Relaxed structures from a DFT study of Si on P's site at the Ga core of the 30° Shockley partial in GaP (F-43m)

They can include metastable forms and reference structures, such as a clean host or a free molecule. Learned potentials proposed many of the starting structures, and made any amorphous part.

The defect in the dipole's cell (Ga288P287Si, charge +1), relaxed in r2SCAN:
576
Lattice="20.6184 -18.908 0.9328 19.5518 18.908 -0.8187 0 0 15.4207" pbc="T T T"
Ga 12.029 6.604 -0.253
P 12.055 8.962 -0.27
Ga 27.621 9.833 -0.279
P 16.534 5.89 -0.162
P 23.216 5.899 -0.152
Ga 25.432 6.687 -0.207
P 25.408 9.04 -0.202
Ga 14.286 9.787 -0.182
Ga 16.593 3.535 -0.11
Ga 18.763 6.674 -0.139
P 18.743 9.032 -0.14
Ga 20.969 9.818 -0.143
P 14.335 12.152 -0.136
P 20.976 12.177 -0.101
Ga 16.569 12.956 -0.086
Ga 23.194 12.964 -0.136
P 23.219 15.322 -0.059
P 16.681 15.316 0.029
Ga 18.896 16.133 0.023
P 12.469 -0.447 0.141
Ga 14.623 0.39 0.051
Ga 25.751 -2.719 0.202
Ga 12.49 -2.812 0.277
Ga 10.317 -6.061 0.452
P 10.345 -3.747 0.459
P 8.07 -6.736 0.573
Ga 30.502 -6.005 0.551
Ga 5.869 -2.79 0.695
P 5.911 -0.413 0.831
Ga 32.859 -2.76 0.874
Ga 3.765 0.425 0.937
P 39.664 -0.404 1.076
Ga 37.462 0.4 1.135
P 32.91 -0.391 1.234
P 4.062 2.773 1.162
Ga 6.331 3.539 1.225
P 6.387 5.901 1.325
Ga 33.175 3.607 1.436
P 33.203 5.954 1.473
Ga 8.643 6.649 1.51
P 9.215 -0.606 1.619
P 10.986 2.688 1.634
P 30.964 2.877 1.577
Ga 28.759 6.732 1.597
P 28.744 9.076 1.626
Ga 10.918 9.797 1.611
Ga 26.601 3.56 1.748
P 13.175 5.86 1.697
P 26.555 5.916 1.708
Ga 24.297 9.821 1.735
P 28.918 -0.403 1.768
P 17.716 2.746 1.84
P 24.394 2.761 1.815
Ga 13.218 3.506 1.75
Ga 19.936 3.535 1.84
P 19.88 5.892 1.795
Ga 15.408 6.661 1.76
Ga 22.101 6.679 1.778
P 15.402 9.021 1.758
P 22.078 9.036 1.779
Ga 17.634 9.812 1.795
P 17.658 12.172 1.845
P 24.296 12.176 1.773
Ga 19.884 12.968 1.845
P 22.302 -0.4 1.95
Ga 24.504 0.406 1.905
P 19.953 15.328 1.943
Ga 22.169 16.133 1.906
Ga 29.237 -2.738 1.994
P 15.641 -0.403 2.032
Ga 11.304 0.366 1.998
Ga 17.848 0.392 1.983
P 18.02 -16.14 2.126
Ga 20.242 -15.342 2.096
P 20.214 -3.546 2.097
P 26.99 -3.545 2.101
Ga 15.768 -2.761 2.129
Ga 22.427 -2.756 2.091
P 20.3 -12.982 2.167
Ga 15.867 -12.182 2.222
Ga 22.531 -12.198 2.179
P 15.868 -9.827 2.245
P 22.553 -9.835 2.203
Ga 24.789 -9.058 2.246
Ga 18.088 -9.047 2.204
P 18.064 -6.689 2.185
P 24.784 -6.692 2.21
Ga 20.284 -5.905 2.168
P 13.567 -3.565 2.221
Ga 30.969 0.613 2.193
Ga 13.611 -5.924 2.263
Ga 27.025 -5.912 2.265
Ga 9.191 -2.893 2.311
P 29.288 -9.876 2.404
Ga 11.42 -9.075 2.369
P 11.405 -6.727 2.399
P 31.583 -6.739 2.53
Ga 6.959 -5.959 2.515
P 6.977 -3.608 2.57
Ga 7.218 0.39 2.637
Ga 33.828 -5.946 2.704
P 33.91 -3.584 2.811
Ga 36.162 -2.785 2.872
P 2.744 -0.405 2.873
Ga 0.548 0.406 2.933
P 36.358 -0.421 3.045
Ga 34.165 0.355 3.132
P 7.501 2.709 3.141
P 34.255 2.749 3.32
Ga 32.098 6.722 3.418
Ga 9.781 3.439 3.486
Ga 29.891 3.692 3.512
P 9.778 5.829 3.473
P 29.859 6.015 3.521
P 27.731 2.748 3.643
Ga 12.02 6.643 3.593
Ga 25.438 6.699 3.636
P 12.029 9.019 3.568
P 25.415 9.051 3.648
Ga 27.633 9.837 3.571
Ga 27.805 0.358 3.727
P 14.35 2.732 3.717
Ga 23.273 3.544 3.735
P 16.53 5.883 3.702
P 23.224 5.9 3.698
Ga 18.76 6.672 3.721
P 18.746 9.031 3.722
Ga 14.27 9.812 3.672
Ga 20.972 9.821 3.715
P 14.295 12.18 3.72
Ga 23.21 12.975 3.721
P 25.603 -0.403 3.845
P 21.064 2.75 3.771
Ga 16.584 3.525 3.753
P 20.988 12.182 3.76
Ga 16.537 12.964 3.772
P 23.27 15.338 3.801
P 18.989 -0.403 3.898
Ga 14.468 0.384 3.935
Ga 21.189 0.395 3.866
P 16.597 15.326 3.875
Ga 18.834 16.131 3.874
P 21.339 -16.135 4.019
Ga 23.577 -15.34 4.03
P 23.593 -3.55 4.018
Ga 19.094 -2.76 4.012
Ga 25.827 -2.752 4.012
P 12.226 -0.422 4.042
Ga 16.911 -15.348 4.069
P 16.965 -12.984 4.134
P 23.645 -12.979 4.11
Ga 19.187 -12.196 4.102
P 19.201 -9.834 4.128
Ga 21.429 -9.051 4.126
P 21.413 -6.689 4.102
Ga 16.95 -5.91 4.114
Ga 23.643 -5.91 4.119
P 16.889 -3.554 4.051
P 30.465 -3.455 4.11
Ga 12.436 -2.775 4.137
Ga 25.887 -12.202 4.175
P 25.92 -9.833 4.19
Ga 14.759 -9.053 4.183
P 14.737 -6.7 4.174
P 28.178 -6.668 4.235
P 12.546 -9.845 4.264
Ga 28.165 -9.052 4.299
Ga 10.262 -5.903 4.315
P 10.221 -3.512 4.329
P 8.064 -6.719 4.427
Ga 30.422 -5.846 4.362
Ga 5.945 -2.788 4.548
P 6.193 -0.421 4.641
Ga 32.749 -2.737 4.693
Ga 31.015 0.626 4.676
Ga 3.948 0.399 4.761
P 39.591 -0.407 4.946
Ga 37.393 0.399 5.016
P 4.094 2.762 5.009
P 33.057 -0.413 5.074
Ga 6.351 3.532 5.066
P 6.398 5.9 5.17
Ga 33.189 3.609 5.265
P 33.209 5.956 5.326
P 30.989 2.867 5.393
Ga 8.647 6.66 5.359
P 10.943 2.671 5.513
Ga 26.593 3.562 5.546
P 13.152 5.872 5.549
P 26.551 5.918 5.548
Ga 28.755 6.739 5.47
P 28.743 9.081 5.487
Ga 10.897 9.864 5.452
P 29.049 -0.33 5.65
Ga 13.192 3.502 5.612
P 19.885 5.889 5.648
Ga 15.395 6.665 5.614
Ga 22.104 6.677 5.626
P 15.386 9.03 5.61
P 22.081 9.032 5.633
Ga 17.624 9.815 5.647
Ga 24.299 9.817 5.588
P 24.295 12.169 5.632
P 17.723 2.744 5.69
P 24.39 2.756 5.658
Ga 19.941 3.534 5.69
P 17.643 12.177 5.694
Ga 19.874 12.97 5.695
Ga 22.157 16.139 5.742
P 15.664 -0.413 5.827
P 22.287 -0.403 5.808
Ga 17.862 0.39 5.8
Ga 24.484 0.399 5.754
P 19.93 15.332 5.779
P 20.217 -3.548 5.945
Ga 22.432 -2.758 5.916
Ga 29.212 -2.666 5.933
P 18.002 -16.141 5.985
Ga 20.229 -15.341 5.954
P 20.295 -12.98 6.024
Ga 22.526 -12.191 6.035
P 18.066 -6.688 6.045
Ga 20.288 -5.907 6.023
P 13.569 -3.572 6.042
P 26.982 -3.521 5.988
Ga 15.768 -2.769 5.966
Ga 11.173 0.362 6.048
Ga 15.871 -12.18 6.075
P 15.87 -9.825 6.104
P 22.552 -9.829 6.059
Ga 24.79 -9.051 6.104
Ga 18.091 -9.046 6.06
P 24.785 -6.683 6.067
Ga 13.616 -5.929 6.102
Ga 27.021 -5.893 6.128
Ga 11.42 -9.078 6.19
P 11.407 -6.732 6.19
P 29.285 -9.863 6.257
P 31.526 -6.653 6.359
Ga 6.956 -5.97 6.381
Ga 9.163 -2.888 6.379
P 6.959 -3.624 6.463
Ga 33.785 -5.911 6.566
P 33.811 -3.544 6.67
Ga 36.087 -2.766 6.732
P 2.77 -0.398 6.661
Ga 0.566 0.405 6.739
Ga 7.087 0.411 6.691
P 36.273 -0.402 6.937
Ga 34.068 0.427 7.041
P 7.465 2.74 7.019
P 9.157 -0.597 7.067
P 34.237 2.789 7.184
Ga 29.896 3.603 7.346
P 9.768 5.85 7.329
Ga 32.093 6.731 7.27
Ga 9.759 3.465 7.355
P 29.875 5.957 7.368
Ga 12.008 6.678 7.444
P 12.007 9.068 7.417
Ga 27.623 9.832 7.428
Ga 27.823 0.498 7.487
P 27.69 2.83 7.482
P 16.537 5.891 7.548
Ga 25.431 6.69 7.484
P 25.41 9.041 7.5
Ga 14.258 9.831 7.524
P 14.375 2.732 7.56
P 21.06 2.746 7.624
Ga 16.595 3.536 7.6
Ga 23.27 3.542 7.582
P 23.218 5.897 7.55
Ga 18.766 6.674 7.571
P 18.746 9.031 7.57
Ga 20.971 9.817 7.566
P 14.273 12.201 7.571
P 20.978 12.175 7.608
Ga 16.523 12.974 7.621
Ga 23.196 12.962 7.573
P 23.224 15.321 7.648
P 25.637 -0.373 7.673
Ga 21.156 0.39 7.718
P 16.574 15.335 7.717
Ga 18.826 16.135 7.721
Ga 25.745 -2.729 7.83
P 18.95 -0.402 7.756
Ga 14.624 0.389 7.761
P 21.344 -16.137 7.864
Ga 16.907 -15.343 7.93
Ga 23.583 -15.343 7.873
P 16.872 -3.549 7.903
P 23.547 -3.549 7.868
Ga 19.081 -2.758 7.857
P 12.47 -0.446 7.852
P 16.963 -12.981 7.991
P 23.646 -12.981 7.957
Ga 19.186 -12.195 7.96
Ga 25.891 -12.212 8.025
P 19.203 -9.834 7.984
P 25.917 -9.839 8.046
Ga 21.43 -9.051 7.983
Ga 14.749 -9.05 8.038
P 14.723 -6.693 8.031
P 21.415 -6.69 7.959
Ga 16.94 -5.908 7.969
Ga 23.646 -5.912 7.978
Ga 12.492 -2.811 7.987
P 12.528 -9.823 8.119
P 28.165 -6.672 8.097
P 30.432 -3.442 8.05
Ga 28.161 -9.06 8.16
Ga 10.318 -6.06 8.162
P 10.348 -3.746 8.17
P 8.073 -6.737 8.282
Ga 30.395 -5.846 8.265
Ga 5.873 -2.788 8.404
P 5.912 -0.411 8.539
Ga 32.712 -2.679 8.614
Ga 3.765 0.426 8.647
P 39.643 -0.405 8.784
Ga 37.44 0.397 8.844
P 32.894 -0.341 8.947
P 4.063 2.775 8.872
Ga 6.333 3.543 8.937
P 6.389 5.907 9.037
Ga 33.169 3.612 9.141
P 33.202 5.958 9.181
Ga 8.644 6.661 9.224
P 9.216 -0.605 9.33
P 10.987 2.692 9.34
P 30.951 2.9 9.29
Ga 28.76 6.739 9.303
P 28.745 9.081 9.335
Ga 10.887 9.895 9.328
Ga 28.824 -2.508 9.372
Ga 13.215 3.519 9.445
Ga 26.58 3.594 9.424
P 13.17 5.878 9.377
P 26.548 5.94 9.405
P 15.393 9.034 9.449
Ga 24.301 9.817 9.443
P 28.836 -0.234 9.489
P 17.721 2.744 9.547
P 24.385 2.769 9.512
Ga 19.941 3.532 9.546
P 19.884 5.889 9.503
Ga 15.404 6.672 9.46
Ga 22.105 6.676 9.484
P 22.082 9.032 9.487
Ga 17.628 9.819 9.495
P 17.647 12.18 9.536
P 24.299 12.172 9.48
Ga 19.877 12.97 9.545
P 22.288 -0.397 9.646
Ga 24.482 0.417 9.58
P 19.936 15.33 9.623
Ga 22.158 16.133 9.6
P 15.646 -0.406 9.739
Ga 11.306 0.369 9.707
Ga 17.852 0.39 9.689
P 18.011 -16.142 9.835
Ga 20.236 -15.344 9.805
P 26.841 -3.553 9.848
P 20.197 -3.549 9.793
Ga 15.772 -2.763 9.836
Ga 22.401 -2.751 9.771
P 20.297 -12.983 9.878
Ga 15.867 -12.181 9.931
Ga 22.529 -12.2 9.89
P 22.55 -9.836 9.915
Ga 18.088 -9.048 9.913
P 18.063 -6.69 9.894
P 24.781 -6.691 9.933
Ga 20.283 -5.907 9.875
P 13.57 -3.565 9.931
Ga 30.967 0.643 9.912
P 15.868 -9.827 9.954
Ga 24.787 -9.06 9.964
Ga 13.613 -5.923 9.972
Ga 27.029 -5.934 10.006
Ga 9.194 -2.892 10.021
P 29.283 -9.861 10.121
Ga 11.421 -9.073 10.078
P 11.406 -6.725 10.109
Ga 6.961 -5.96 10.224
P 31.501 -6.604 10.285
P 6.98 -3.609 10.278
Ga 7.218 0.389 10.346
Ga 33.774 -5.894 10.431
P 33.784 -3.53 10.569
Ga 36.08 -2.773 10.593
P 2.738 -0.406 10.578
Ga 0.541 0.405 10.637
P 36.342 -0.415 10.762
Ga 34.158 0.377 10.861
P 7.501 2.707 10.85
P 34.248 2.764 11.031
Ga 32.101 6.727 11.13
Ga 9.78 3.436 11.194
Ga 29.888 3.716 11.228
P 9.779 5.825 11.179
P 29.858 6.033 11.234
P 12.034 9.008 11.243
P 27.692 2.853 11.344
Ga 12.024 6.636 11.279
Ga 27.634 9.837 11.283
Ga 27.686 0.512 11.422
P 14.35 2.733 11.415
Ga 23.274 3.546 11.446
P 16.53 5.884 11.401
P 23.225 5.901 11.409
Ga 18.761 6.671 11.425
Ga 25.439 6.698 11.351
P 18.745 9.031 11.422
P 25.416 9.051 11.361
Ga 14.27 9.813 11.369
Ga 20.972 9.82 11.42
P 14.304 12.181 11.403
Ga 23.21 12.972 11.425
P 25.54 -0.362 11.55
P 21.065 2.749 11.482
Ga 16.585 3.525 11.457
P 20.987 12.182 11.459
Ga 16.543 12.969 11.47
P 23.265 15.336 11.497
P 18.99 -0.403 11.608
Ga 14.471 0.385 11.639
Ga 21.188 0.395 11.576
P 16.617 15.33 11.554
Ga 18.846 16.132 11.562
P 21.335 -16.137 11.726
Ga 23.574 -15.342 11.739
P 23.498 -3.554 11.722
Ga 19.096 -2.759 11.722
Ga 25.67 -2.705 11.726
Ga 16.908 -15.345 11.779
P 16.963 -12.982 11.844
P 23.641 -12.982 11.821
Ga 19.186 -12.196 11.813
P 19.198 -9.835 11.839
Ga 21.424 -9.054 11.838
P 21.403 -6.692 11.815
Ga 16.951 -5.91 11.824
Ga 23.632 -5.915 11.839
P 16.89 -3.553 11.761
Ga 12.439 -2.775 11.847
P 12.229 -0.422 11.75
Ga 25.883 -12.208 11.888
P 25.915 -9.84 11.908
Ga 14.761 -9.051 11.894
P 14.737 -6.698 11.885
P 12.548 -9.841 11.975
Ga 28.16 -9.064 12.024
P 28.192 -6.682 11.977
Ga 10.263 -5.902 12.026
P 10.223 -3.512 12.04
P 8.064 -6.718 12.138
Ga 30.447 -5.905 12.312
Ga 5.942 -2.79 12.252
P 6.191 -0.423 12.347
Ga 31.015 0.627 12.388
Ga 3.945 0.396 12.467
Ga 32.852 -2.716 12.63
P 39.593 -0.407 12.654
Ga 37.397 0.402 12.729
P 4.091 2.757 12.717
P 33.071 -0.376 12.82
Ga 6.347 3.523 12.776
P 6.394 5.888 12.88
Ga 33.186 3.61 12.983
P 33.208 5.957 13.039
P 30.981 2.871 13.103
Ga 8.644 6.638 13.072
Si 30.722 -3.668 13.227
P 10.943 2.665 13.22
P 13.156 5.857 13.243
Ga 28.754 6.744 13.189
P 28.742 9.085 13.201
Ga 10.949 9.711 13.196
Ga 28.791 -2.424 13.321
P 28.94 -0.156 13.297
Ga 13.195 3.492 13.312
Ga 26.584 3.577 13.297
P 26.548 5.929 13.275
Ga 15.396 6.656 13.316
Ga 22.104 6.676 13.34
P 15.393 9.02 13.304
P 22.078 9.032 13.342
Ga 17.628 9.811 13.35
Ga 24.298 9.815 13.301
P 24.291 12.168 13.342
P 17.723 2.745 13.4
P 24.383 2.768 13.382
Ga 19.942 3.534 13.403
P 19.883 5.89 13.357
P 17.655 12.173 13.39
Ga 19.884 12.97 13.397
Ga 22.166 16.136 13.443
P 15.665 -0.41 13.537
P 22.275 -0.399 13.53
Ga 17.865 0.391 13.513
Ga 24.463 0.416 13.491
P 19.944 15.331 13.474
P 18.002 -16.138 13.693
Ga 20.229 -15.341 13.663
P 20.294 -12.98 13.734
Ga 22.525 -12.192 13.746
Ga 20.281 -5.906 13.737
P 20.204 -3.547 13.667
P 26.795 -3.515 13.674
Ga 15.772 -2.766 13.678
Ga 22.413 -2.754 13.658
Ga 15.871 -12.18 13.787
P 15.869 -9.826 13.815
P 22.549 -9.83 13.77
Ga 24.785 -9.052 13.819
Ga 18.088 -9.046 13.772
P 18.061 -6.688 13.756
P 24.779 -6.681 13.787
Ga 13.616 -5.927 13.813
Ga 27.022 -5.9 13.842
P 13.571 -3.57 13.753
Ga 11.173 0.358 13.756
Ga 11.421 -9.077 13.902
P 11.408 -6.731 13.901
P 29.296 -9.895 13.972
P 31.641 -6.872 14.131
Ga 6.953 -5.971 14.091
Ga 9.159 -2.89 14.089
P 6.953 -3.625 14.172
Ga 33.852 -5.959 14.29
P 34.054 -3.59 14.436
P 2.775 -0.401 14.37
Ga 0.573 0.405 14.446
Ga 7.083 0.405 14.4
Ga 36.242 -2.769 14.474
P 36.298 -0.399 14.657
P 7.461 2.732 14.728
P 9.156 -0.599 14.776
Ga 34.088 0.435 14.778
P 34.245 2.795 14.902
P 9.771 5.828 15.042
Ga 32.092 6.729 14.984
Ga 9.756 3.449 15.066
Ga 29.898 3.595 15.068
P 29.875 5.952 15.082
P 27.698 2.807 15.222
Ga 27.818 0.465 15.292
P 14.371 2.733 15.272
P 21.059 2.748 15.342
Ga 23.27 3.544 15.311
P 25.626 -0.373 15.401
Ga 21.158 0.392 15.447
P 18.951 -0.4 15.474
P 21.345 -16.137 15.573
Ga 16.914 -15.34 15.642
Ga 23.584 -15.344 15.582
P 30.682 -3.649 15.646
P 16.873 -3.547 15.621
P 23.55 -3.545 15.603
Ga 19.083 -2.756 15.584
P 16.965 -12.979 15.702
P 23.647 -12.983 15.667
Ga 19.188 -12.194 15.671
Ga 25.892 -12.215 15.733
P 19.202 -9.833 15.695
Ga 21.428 -9.05 15.695
P 14.722 -6.693 15.743
P 21.409 -6.689 15.671
Ga 16.939 -5.906 15.682
Ga 23.637 -5.907 15.695
P 12.527 -9.825 15.831
P 25.922 -9.843 15.753
Ga 14.749 -9.05 15.75
P 28.2 -6.679 15.801
Ga 28.169 -9.065 15.861
